crystal & symmetry & system & functional & remark & result \\
\hline
otherwise clean Si(001)-2×1 & - & reaction BCl* → B* + Cl* (decomposition of an adsorbed fragment; the group's Cl moves to a surface Si atom that is two bonds from its site) bridging the two atoms of one dimer (Si and Si), 2.36 nm² cell & transition-state theory on rev-vdW-DF2//r²SCAN+rVV10 & r2SCAN+rVV10 missed its lab check on barriers & log₁₀ of the first-order rate constant for barrier crossing at 400 °C, in s⁻¹ 4.3; log₁₀ of the first-order rate constant for barrier crossing at 600 °C, in s⁻¹ 6.1; log₁₀ of the first-order rate constant for barrier crossing at 800 °C, in s⁻¹ 7.3; log₁₀ of the first-order rate constant for barrier crossing at 1000 °C, in s⁻¹ 8.1 \\
α-Si$_3$N$_4$ & - & P interstitial & DD-RSH-CAM & a lower state may be missing; this method missed its lab check on levels & zero-phonon transition energy for hole capture by the q = -1 defect 4.09 eV; Franck–Condon relaxation energy on hole trapping by the -1 charge state 1.21 eV; average phonon energy for hole capture in charge state -1 68 meV; lower bound to the Huang-Rhys S factor for hole capture at a centre in charge state -1 17.9; classical hole capture barrier (q = -1) 1.70 eV; luminescence peak if a centre of charge -1 captures a hole radiatively 2.87 eV \\
zincblende GaAs & - & N dopant on an As site neighboring a missing Ga atom, charge -1, spin 1, about Cs symmetry, nucleus: N with 3 Ga at 1.92 Å, part of the defect, 4.34 Å from the atom with the most spin & PBEsol on HSE06 geometries & - & ¹⁴N isotropic hyperfine coupling constant 0.62 MHz; ¹⁴N dipolar HFCC A$_{dip}$ (A∥ = A$_{iso}$ + 2A_dip) 1.01 MHz; quadrupolar coupling constant C$_Q$ for nitrogen-14 -2.96 MHz; local spin population from Voronoi analysis 0.048 electrons \\
a 5-layer stack of WSe2 in AbA BcB CaC AcA CaC stacking & - & sites lettered from the bottom, anions in capitals & rev-vdW-DF2 & not checked against measurements & fixed lattice constant (a = a$_{monolayer}$) 3.299 Å; interlayer adhesion energy per interface 22.80 meV Å⁻²; potential step (top vacuum minus bottom vacuum) -106.6 mV; P_2D (out of plane, positive upward) -0.944 pC/m \\
gas-phase reaction Si(CH3)3(NHSi(CH3)3) + Si(OH)3(Si(OH)3) → Si(CH3)3(Si(OH)3) + Si(CH3)3(NHSi(OH)3) & - & second reactant: a molecular model of an oxygen vacancy, which is an Si-Si bond; surface modeled: silica & transition-state theory with Eckart tunneling on ωB97M-V//ωB97X-D3(BJ) & not checked against measurements & log10 of the reaction efficiency k/k$_{coll}$ at 100 °C in the high-pressure limit -24.6; log10 of the reaction efficiency k/k$_{coll}$ at 200 °C in the high-pressure limit -21.4; log10 of the reaction efficiency k/k$_{coll}$ at 300 °C in the high-pressure limit -19.4; log10 of the reaction efficiency k/k$_{coll}$ at 400 °C in the high-pressure limit -17.9 \\
gaseous BBr3 & - & name: boron tribromide & ωB97X-D3(BJ) & - & E$_{ZPE}$ 0.168 eV \\
aqueous-phase ligand exchange [Pt(H$_2$O)$_4$]²⁺ + C$_3$H$_3$N$_2$⁻ → [Pt(C$_3$H$_4$N$_2$)(OH)(H$_2$O)$_2$]⁺ + H$_2$O & - & ligand, in any protonation state: pyrazole & PBE0-D3(BJ)/SMD//B3LYP-D4 with no outer waters & the same calculation in ωB97M-V/SMD missed its lab check; the method's mean absolute error on like measurements is 8.8 log units & log₁₀ K$_{bind}$ (25 °C) 36.3 \\
ZnO (P63mc) with Y on 2.78% of the Zn sites (1.2×10²¹ cm⁻³) & - & periodic array of neutral dopants, at the undoped r2SCAN lattice, no spin-orbit coupling & TASK on r²SCAN geometries & not checked against measurements & Fermi level relative to the conduction band minimum of the undoped host at the same electron concentration with a jellium background 1.150 eV \\
the gas-phase dissociative ionization e⁻ + CH2SiH3 → SiH3CH⁺ (rearranged) + H + 2 e⁻ & - & parent molecule: silylmethyl radical & ωB97M-V//ωB97X-D3(BJ) & not checked against measurements & thermochemical threshold E$_{th}$(0 K) 10.99 eV \\
single Mo adatom on Ta(110) with Zn in a quarter of its top layer & - & - & PBEsol & not checked against measurements; the added element's arrangement is assumed & adatom migration barrier for hopping in the most favourable direction 1.257 eV; activation barrier for atomic exchange between the adatom and the surface layer 1.005 eV \\
gas-phase reaction WF6 + cyclo[CH2SiH2CH2SiH2] → W(CH2SiH2CH2SiH2F)F5 & - & second reactant: a molecular model of a carbosilane ring of two Si; surface modeled: a low-k organosilicate & PBE0-D3(BJ)//ωB97X-D3(BJ) & not checked against measurements & activation enthalpy at 298 K relative to the separated reactants on the singlet surface 147.1 kJ mol⁻¹ \\
a Si dangling bond (backed by two O and one Si) near the interface of SiO2 on Si(001) (model 2) & - & 0.9 Å into the amorphous SiO2 from interface 1, total charge +1, reaction: Si-H + H in a bond of the channel → bare Si + H2 & r²SCAN + transition-state theory with a kT/h prefactor & one path at one site in one model; the bonds that change differ from those named; the same calculation in HSE06 missed its lab check & log10(k$_f$/s⁻¹) with zero-point energy correction at 125 °C -2.8; log10(k$_f$/s⁻¹) with zero-point energy correction at 400 °C 3.8 \\
an O vacancy near the interface of amorphous HfO2 on amorphous InGaZnO4 & - & 6.3 Å into the amorphous InGaZnO4 from interface 1, total charge +1, reaction: H in the O vacancy → the vacancy + H on a nearby anion & HSE06 + transition-state theory with a kT/h prefactor & one path at one site in one model; not checked against measurements & log10(k$_f$/s⁻¹) with zero-point energy correction at 125 °C -3.2; log10(k$_f$/s⁻¹) with zero-point energy correction at 400 °C 3.6; log10 k$_r$ (s⁻¹, ZPE-corrected, T = 125 °C) -7.5; log10 k$_r$ (s⁻¹, ZPE-corrected, T = 400 °C) 1.0 \\
rhombohedral MoS$_2$ & - & Ge dopant on a Mo site & r²SCAN+rVV10 with HSE06 band edges & - & zero-phonon transition energy for hole capture by the q = -2 defect 0.79 eV; Franck–Condon relaxation energy on hole trapping by the -2 charge state 0.03 eV; emission FWHM at 300 K for hole capture in charge state -2 0.09 eV \\
Ni3Al & Pm-3m & Cl trapped at a vacancy of Ni, Cl next to 4 Ni and 4 Al & r2SCAN & run without spin, though r2SCAN would give the crystal moments; rough, from a coarse k-mesh & V$_{rel}$ 8.5 Å^3 \\
amorphous SiO$_2$ terminated with free OH groups at 1.4 per nm² & - & etch step (*O)3SiF + HF(g) + H2O(g) → (*O)2SiF2 + *OH + H2O(g) (HF breaking the Si-O back bond, with H2O as the proton's relay), at the Si that starts bonded to F at 1.58, O at 1.62, O at 1.64 and O at 1.66 Å, whose 1.66 Å bond breaks, 1.45 nm² cell & r²SCAN+rVV10 & this method missed its lab check on barriers; a lower adsorbed state, with the proton already passed, may exist; one patch of a glass that a learned potential made; one site of one small amorphous model; the surface is metastable, as it has a lower form & activation barrier relative to the adsorbed reactants 0.38 eV \\
elementary step HCOOH* → HCOO* + H* on Mo(110) precovered with 2.3 cyclopentadienyl groups per nm² & - & 1.75 nm² cell & harmonic transition-state theory on rev-vdW-DF2 & this method missed its lab check on clean surfaces' barriers & log10(k$_f$/s⁻¹) at 200 °C 9.3; log10(k$_f$/s⁻¹) at 300 °C 9.9; log10(k$_f$/s⁻¹) at 400 °C 10.3; common logarithm of the rate constant of the back reaction in s⁻¹ per site, at 300 °C and unit coverages -2.0 \\
CH$_2$CN(CH$_2$)CH$_2$* → CH$_2$CNCH$_2$* + CH$_2$* on Si-terminated NiSi$_2$(111) & - & - & rev-vdW-DF2 & not checked against measurements & reaction energy with each species adsorbed separately 0.61 eV \\
free-standing Hf$_{0.5}$Zr$_{0.5}$O$_2$ slab (parent phase: tetragonal P42/nmc, orientation: (001), cation layers: 6) & - & indexed on a 3.6 × 3.6 × 5.2 Å cell, Hf and Zr in alternate planes, at +3% biaxial strain, bare, held to its symmetry & r²SCAN+rVV10 & not checked against measurements; keeps its phase only while its symmetry is held & vertical distance from cation layer 1 to cation layer 2, counted from the surface and averaged over the upper and lower faces 2.626 Å; vertical distance from cation layer 2 to cation layer 3, counted from the surface and averaged over the upper and lower faces 2.611 Å; vertical distance from cation layer 3 to cation layer 4, counted from the surface and averaged over the upper and lower faces 2.576 Å \\
gaseous SrS⁺ & - & doublet, cation of: strontium monosulfide & ωB97X-D3(BJ) & - & interatomic distance d(Sr-S) 2.566 Å \\
m-ZrO$_2$ & - & Er dopant on a Zr site, with the pure elements as reservoirs & HSE06 & a hybrid suits this metal reservoir poorly; the guest's 4f shell is frozen; not checked against measurements & formation energy ΔE$_f$ with the Fermi level at the center of the bandgap 1.04 eV; energetically most favorable charge state, Fermi level halfway between VBM and CBM -1 e; defect formation energy ΔH$_D$,q (q = -1, E$_F$ = E$_V$) 3.67 eV \\
regular Si-O bond near the a-SiO$_2$/a-InGaZnO$_4$ interface & - & 0.1 Å into the amorphous InGaZnO4 from interface 2, total charge 0, reaction: Si-O + H2 → Si-H + H-O & RPBE & one path at one site in one model; an end point may not be fully relaxed; the path dips below its start; the path dips below its end; the products have a lower arrangement; not checked against measurements & total-energy change from initial to final state 1.23 eV \\
underdense amorphous InGaZnO$_4$ of density 5.24 g/cm³ & - & Zn atom (bonded to 4 O; 3.06 Å from the defect) at an O vacancy (charge +2; the missing O was bonded to 2 In and 2 Zn; nearest metals Zn at 2.3 Å, In at 2.5 Å, Zn at 3.1 Å, Ga at 3.3 Å and In at 3.3 Å) & LAK on r²SCAN geometries & such values missed their lab check; a learned potential made the glass & ⁶⁷Zn NMR quadrupolar coupling parameter C_Q -33.1 MHz \\
Ta on Cu's site in amorphous Cu50Ta50 & - & mean over sites & r2SCAN & not checked against measurements; a learned potential made the glass; only 1 site gave a value; sites were chosen for an easy hop of the host's atom & vacancy-mediated migration barrier into an adjacent Cu vacancy 0.71 eV \\